Computed values

Compound & Space group & Functional & D(E$_{F}$) with spin-orbit interaction [per eV per atom] & Cohesive energy E$_{c}$ including the spin-orbit interaction [eV/atom] \\
\hline
Rh2Ir3Pt2 & Cmmm & r²SCAN & 1.14 & 5.67 \\